Computed values

dissociative electron capture by gaseous ZnH(OH) to give Zn(OH) + H⁻ / r²SCAN-D4//ωB97X-D3(BJ) (remark: not checked against measurements) / Eth (thermochemical, 0 K) 2.72 eV
gas-phase dissociative ionization e⁻ + SnMe3(OiPr) → SnMe2(OiPr) + CH3⁺ + 2 e⁻ / ωB97M-V//ωB97X-D3(BJ) (remark: not checked against measurements) / Eth (thermochemical, 0 K) 12.67 eV
gas-phase dissociative electron attachment e⁻ + HfMe(NMe2) → HfMe⁻ + NMe2 / B2GP-PLYP-D3(BJ)//ωB97X-D3(BJ) (remark: not checked against measurements; the spin-orbit correction may lower a closed shell slightly too much) / Eth (thermochemical, 0 K) 4.09 eV
the gas-phase ion-pair formation e⁻ + SeMe(NHMe) → Se(NHMe)⁺ + CH3⁻ + e⁻ / PBE0-D3(BJ)//ωB97X-D3(BJ) (remark: not checked against measurements) / Eth (thermochemical, 0 K) 10.46 eV
gas-phase dissociative electron attachment e⁻ + Ni(EtCp)H → Ni(EtCp) + H⁻ / PBE0-D3(BJ)//ωB97X-D3(BJ) (remark: not checked against measurements) / Eth (thermochemical, 0 K) 2.30 eV
the gas-phase dissociative ionization e⁻ + SnHI2 → SnI2 + H⁺ + 2 e⁻ / ωB97M-V//ωB97X-D3(BJ) (remark: not checked against measurements) / Eth (thermochemical, 0 K) 14.70 eV
the gas-phase dissociative ionization e⁻ + IrH(CO)4 → Ir(CO)4 + H⁺ + 2 e⁻ / B2GP-PLYP-D3(BJ)//ωB97X-D3(BJ) (remark: not checked against measurements) / Eth (thermochemical, 0 K) 16.70 eV
the gas-phase dissociative ionization e⁻ + H2O2 → OH⁺ + OH + 2 e⁻, parent molecule: hydrogen peroxide / PBE0-D3(BJ)//ωB97X-D3(BJ) / Eth (thermochemical, 0 K) 14.94 eV
the gas-phase ion-pair formation e⁻ + GaMe2(OAc) → GaMe2⁺ + OAc⁻ + e⁻ / r²SCAN-D4//ωB97X-D3(BJ) (remark: not checked against measurements) / Eth (thermochemical, 0 K) 7.81 eV
gas-phase dissociative electron attachment e⁻ + AlMe2(acac) → AlMe2 + acac⁻, acac: acetylacetonato / ωB97M-V//ωB97X-D3(BJ) (remark: not checked against measurements) / Eth (thermochemical, 0 K) 3.27 eV
BH3⁺ + BH3 + 2e⁻ channel in electron ionization of gaseous B2H6 / PBE0-D3(BJ)//ωB97X-D3(BJ) (remark: not checked against measurements) / Eth (thermochemical, 0 K) 13.63 eV
gas-phase ion-pair formation e⁻ + AlCl(NMe3) → Al(NMe3)⁺ + Cl⁻ + e⁻ / ωB97M-V//ωB97X-D3(BJ) (remark: not checked against measurements) / Eth (thermochemical, 0 K) 6.14 eV
ionizing electron–Ru(CO)3(NH3) collision in the gas phase that yields the Ru(CO)2(NH3) cation, a neutral CO fragment and 2 free electrons / PBE0-D3(BJ)//ωB97X-D3(BJ) (remark: not checked against measurements) / Eth (thermochemical, 0 K) 8.39 eV
gas-phase dissociative ionization e⁻ + tBuBr → CH3CBr(CH2)CH3 + H⁺ + 2 e⁻, parent molecule: tert-butyl bromide / B2GP-PLYP-D3(BJ)//ωB97X-D3(BJ) (remark: this method's mean absolute error is over its lab check's limit) / Eth (thermochemical, 0 K) 17.71 eV
gas-phase ion-pair formation e⁻ + BH2(OtBu) → BH(OtBu)⁺ + H⁻ + e⁻ / PBE0-D3(BJ)//ωB97X-D3(BJ) (remark: not checked against measurements) / Eth (thermochemical, 0 K) 9.51 eV
dissociative electron attachment to gas-phase Rh(OAc)3 forming OAc⁻ and Rh(OAc)2 / B2GP-PLYP-D3(BJ)//ωB97X-D3(BJ) (remark: not checked against measurements) / Eth (thermochemical, 0 K) -0.13 eV